Formula & Case & Method & Remark & Vertical charge transition level (charge +1 to +2) above the valence-band maximum of 4H-SiC [eV] & Relaxation energy after the vertical transition from charge +1 to +2 [eV] & Mass-weighted atomic displacement on charge capture or emission, ΔQ (+2/+1) [amu^½ Å] \\
\hline
an O vacancy near the interface of nitrided SiO2 on the polar faces of 4H-SiC & 2.0 Å into the amorphous SiO2 from interface 1, the Si face, (0001), of 4H-SiC against nitrided SiO2, at a site bonded to 2 Si & HSE & one site in one model; the carrier is trapped on other atoms nearby; its rebonding leaves an atom further out short of a bond; this method missed its lab check & 0.40 & 0.94 & 1.9 \\